Simulation summary

a single Co adatom on Cu(100) with W in a quarter of its top layer by transition-state theory on RPBE with PBEsol's prefactor (remark: not checked against measurements; the adatom is metastable, as it's lower once it enters or rearranges the surface; the adatom is partly embedded, or the surface buckles under it; probably depends on the cell's size; the added element's arrangement is assumed; the prefactor is assumed, and may be tenfold off) => single-path hopping rate in the second most favorable direction at 25 °C 290 s⁻¹, single-path hopping rate in the second most favorable direction at 100 °C 32000 s⁻¹, single-path hopping rate in the second most favorable direction at 250 °C 6.7e+06 s⁻¹, single-path hopping rate in the second most favorable direction at 400 °C 1.3e+08 s⁻¹
amorphous indium gallium oxide with an atomic In:Ga ratio of 1:2, Ga atom (bonded to 4 O; 2.56 Å from the defect) at an O vacancy (charge +2; the missing O was bonded to 3 Ga; nearest metals Ga at 2.2 Å, Ga at 2.6 Å, Ga at 2.6 Å, Ga at 3.1 Å and Ga at 3.2 Å) by r²SCAN (remark: such values missed their lab check; a learned potential made the glass; includes a lasting rearrangement of the glass) => NQCC C_Q for Ga-71 23.8 MHz, quadrupolar asymmetry 0.67
monoclinic gallia, Fe-Li pair (FeGa–LiGa), charge +1, spin 3, on the Ga site with 4 O at a mean 1.84 Å and the Ga site with 6 O at a mean 2.00 Å, about C1 symmetry, nucleus: Ga with 4 O at 1.82 to 1.90 Å, 5.42 Å from the atom with the most spin by PBEsol on HSE06 geometries (remark: not a gapped ground state in this method) => atomic spin population (Voronoi partitioning) -0.005 electrons
second transition state in the aqueous cleavage of the Si-O bond of Si(OSiH3)3-OH (a cluster model of SiO2) by water (helped by H2PO4⁻), 3 further explicit waters, etchant at 1 mol/L, associative path; at this point: H transfer by ωB97M-V/SMD//B3LYP-D4 => Wiberg bond index of the Si–O bond to the leaving group 0.64, partial charge on the central Si from IAO population analysis 1.86 e, IAO charge q(O) of the leaving atom -0.83 e
HfO2/SiO2 on Si0.75Ge0.25(001) strained to Si, Si atom (bonded to 1 O at 1.61 Å, 1 Br at 2.23 Å and 2 Ge at 2.36 to 2.37 Å; bonded to the added Br; 0.4 Å into the Si0.75Ge0.25 from the Si0.75Ge0.25/SiO2 interface at the channel's lower face) at a Si dangling bond (backed by two Ge and one O) with added Br (charge 0; 0.6 Å into the amorphous SiO2 from the Si0.75Ge0.25/SiO2 interface at the channel's lower face) in a stack by PBEsol ΔSCF on HSE06 geometries (remark: atoms' shifts narrowly missed their lab check; one small model of the interface; the alloy is an ordered stand-in; the frozen core made Si's shifts 12% too large in test molecules) => Si 2p core-level shift relative to the mean binding energy inside defect-free Si0.75Ge0.25 1.52 eV, Si 2p core-level shift in the initial-state approximation, relative to the average for atoms inside the Si0.75Ge0.25 in the absence of the defect 1.07 eV, total Si 2p BE shift minus its initial-state part (ref. mean line inside defect-free Si0.75Ge0.25) 0.45 eV
third intermediate in the aqueous cleavage of the Si-O bond of Si(OH)3-OH by H3PO4, 4 further explicit waters, etchant at 1 mol/L, associative path; at this point: adduct by ωB97M-V/SMD//B3LYP-D4 => Wiberg bond index of the Si–O bond to the leaving group 0.31, partial charge on the central Si from IAO population analysis 1.89 e, IAO charge q(O) of the leaving atom -0.71 e
bare Ir(111), band of the skeletal bend at C bonded to Co, Ir and O (mixed with the symmetric Co-C stretch of CH bonded to two C and Co; skeletal bend at Ir bonded to C, Co and 9 Ir; the 3rd highest in wavenumber of 3 such; one mode per cell) at the reacting site after the step CoCp(CO)2 → Co(C5H5)(CO)* + CO*, 1.0 nm² cell by r2SCAN+rVV10 (remark: the product may have lower forms) => share of the assigned vibration in the band 28 %
H/Si(110) at a coverage of one H on every top-layer Si atom, etch step (*Si)(*SiH)Si(OH)2 + HF(g) → (*Si)SiF(OH)2 + *SiH2 (HF breaking the Si-Si chain bond; once the site has reacted with 1 H2O), 1.25 nm² cell by transition-state theory on HSE06-D3(BJ)//r2SCAN+rVV10 (remark: r2SCAN+rVV10 missed its lab check on barriers) => log10 of the rate of passage through the TS in s⁻¹ per free site from the gas-phase reactant at 1 Torr and 25 °C -17.3, log10 of the rate of passage through the TS in s⁻¹ per free site from the gas-phase reactant at 1 Torr and 250 °C -8.7, log10 of the rate of passage through the TS in s⁻¹ per free site from the gas-phase reactant at 1 Torr and 600 °C -4.1, log₁₀ of the surface reaction rate constant k (s⁻¹) from the adsorbed state at 25 °C -15.4, log₁₀ of the surface reaction rate constant k (s⁻¹) from the adsorbed state at 250 °C -3.4, log₁₀ of the surface reaction rate constant k (s⁻¹) from the adsorbed state at 600 °C 3.1
trimolybdenum silicide (No. 223), Br bound to the Si vacancy, Br next to 12 Mo, including the vacancy's formation, Br taken from Br2 gas, removed Si referred to the pure element by r2SCAN+rVV10 on rescaled r2SCAN geometries (remark: not checked against measurements) => dissolution energy neglecting zero-point vibrations 5.42 eV, solution energy including r2SCAN zero-point energy 5.43 eV
amorphous Ga-Zn oxide (Ga:Zn = 5:1), Ga atom (bonded to 4 O; 3.87 Å from the defect) at an O vacancy (charge 0; the missing O was bonded to 3 Ga; nearest metals Ga at 1.5 Å, Ga at 1.6 Å, Ga at 2.8 Å, Ga at 3.1 Å and Ga at 3.7 Å) by HSE06 on r2SCAN geometries (remark: such values missed their lab check; a learned potential made the glass) => NQCC C_Q for Ga-71 -35.8 MHz
ordered Ga0.25Al0.75P (No. 215), Ba atom occupying an Al lattice site (BaAl), an ordered alloy by DD-RSH-CAM (remark: a lower state may be missing; a further charge may be stable; this method missed its lab check) => maximum stable charge state, q_max 2 e, q_min (lowest stable charge state) -1 e
missing O atom with 2 F atoms added, near the boundary of amorphous ZrO2 on amorphous Al2O3, 0.1 Å into the amorphous Al2O3 from interface 1 by HISS (remark: one site in one model; the defect moves or rebonds away from this site; a lower structure may be missing; its depth differs with its charge; not checked against measurements) => energy required to remove 2 F as free atoms, with EF at the mid-gap of amorphous ZrO2 7.30 eV
CH3/m-ZrO2(-111) (clean surface), coverage 0.75 per nm², intact by ωB97M-V//r2SCAN+rVV10 (remark: not checked against measurements) => energy of adsorption, negative when adsorption is favorable -0.48 eV
rhodium monosilicide (No. 62), vacancy-mediated migration of Ni, on Si's site, paired with a vacancy of Si, axes b < a < c by r²SCAN (remark: not checked against measurements) => solute–vacancy binding energy (positive = attractive) 0.20 eV
hydroxylated m-HfO2(-111) (2.3 terminal OH and 2.3 μ-OH per nm²), band of the bend of OH bonded to two Hf (the higher in wavenumber of 2 such; one mode per cell) at the reacting site before the step OH* + MeSO3H → O3SMe* + H2O, 1.3 nm² cell by r2SCAN+rVV10 (remark: such values missed their lab check in r2SCAN+rVV10) => harmonic frequency 1088 cm-1, harmonic frequency with H replaced by D 789 cm-1
gaseous RuF3(NH2), name: amidotrifluororuthenium by binary-encounter-Bethe (BEB) theory on Hartree-Fock orbitals with an ωB97M-V threshold (remark: not checked against measurements; its ionization threshold is unsure; a ground state's spin is unsure) => total ionisation cross section σ_ion for 15 eV electrons 0.289 Å², total ionisation cross section σ_ion for 20 eV electrons 1.53 Å²
N on the O sublattice at the 180° domain boundary on (010) in polar orthorhombic Hf0.5Zr0.5O2 (Pca2_1, No. 29), with the tetragonal pattern kept and the polar layers in register, cations ordered in planes that alternate along c, at -1% biaxial strain across the polar axis, charge -1, defect at (0.25, 0.75, 0.25) of the non-polar parent's cell, 3-fold O site, one defect per 53 Å² of wall, wall moving with oxygen staying in its cation tetrahedron by LDA on r2SCAN+rVV10 geometries (remark: not checked against measurements; may be far too low, as this method favours a form midway through the step) => energy barrier for moving the defect-free domain wall over the same wall area 0.025 eV
Ge(111), with one H on each top Ge atom, etch step (*Ge)SiHCl2 → *GeH + SiCl2(g) (SiCl2 leaving), 1.25 nm² cell by r2SCAN+rVV10 (remark: its k-points omit Γ, so the gap may be too wide) => lowest unoccupied orbital energy ε_LUMO of the slab relative to E_vac (post-step, any volatile product removed) -3.20 eV
gas-phase reaction Ru(cyclo[CHCHCHCHN])(EtCp) + Si(NH2)4 → Ru(cyclo[CHCHCHCHN])(NHSi(NH2)3) + EtCpH, second reactant: a molecular model of an amino group; surface modeled: silicon nitride; EtCpH: 1-ethylcyclopentadiene by ωB97M-V//ωB97X-D3(BJ) (remark: not checked against measurements; the saddle lies below the separated products; another of the model's groups binds in the highest saddle, which may lie too low) => enthalpic barrier at 298 K from infinitely separated reactants along the singlet reaction path 191.1 kJ mol⁻¹
α-cristobalite SiO2(101) with 4.9 Q³ silanols/nm², O atom (in C2H6ClO3Si; bonded to 2 O) of the adsorbed product of the step O-SiMe2Cl* + O3 → O-SiMeCl(OOOMe)* (earlier: SiMe2Cl2 binds at O-H and loses Cl as HCl), coverage 0.61 per nm² by r2SCAN+rVV10 (remark: the product may have lower forms) => lower end of the O–O bond-length range 1.42 Å, maximum bond distance r_max(O–O) 1.46 Å, height along the surface normal, measured from the adsorbate-free slab's topmost heavy atom 2.3 Å
gaseous Mg(OH)(dmap), name: (1-dimethylamino-2-propoxo)(hydroxo)magnesium by G0W0@ωB97X-D3(BJ)//ωB97X-D3(BJ) => binding energy of occupied level 1, counted from the highest, with levels of like energy grouped 9.1 eV
bare Ta(110), C atom (in C14H17Ru; bonded to 2 H and 2 C; one of 2 alike) of reacted Ru(EtCp)2 (split into C14H17Ru (on Ta) and H (on Ta)), coverage 0.81 per nm² by r2SCAN ΔSCF on r2SCAN+rVV10 geometries (remark: not checked against measurements; other products may be lower) => initial-state part of the C 1s shift (relative to C bonded to 2 H and 2 C in gaseous Ru(EtCp)2, after adding the adsorbate-free surface's work function) 1.51 eV
magnesia (No. 225), O PKA, bonded to 6 Mg, 184-atom cell at 0 K, kicked about 3° off [211], 33° from pointing at a bonded neighbour, on a line that passes 1.1 Å from the Mg atom 1.8 Å ahead, one trajectory after a recoil of 42.8 eV by r2SCAN molecular dynamics => displacement of the primary knock-on atom from its lattice site at 28.1 fs 2.61 Å, displacement of the primary knock-on atom from its lattice site at 41.12 fs 2.68 Å, displacement of the primary knock-on atom from its lattice site at 62.35 fs 2.95 Å, displacement of the primary knock-on atom from its lattice site at 93.64 fs 2.71 Å, displacement of the primary knock-on atom from its lattice site at 139.12 fs 2.77 Å, displacement of the primary knock-on atom from its lattice site at 209.64 fs 3.19 Å
CaF2(111), ligand transfer F* + BCl3 → Cl* + BFCl2, which hands Cl to a top Ca atom (originally bonded to 7 F), 1.52 nm² cell by rev-vdW-DF2//r2SCAN+rVV10 (remark: not checked against measurements) => energy of the deepest well located, relative to the separated reactants -1.71 eV, ΔE from the most strongly bound state found to the isolated products 1.05 eV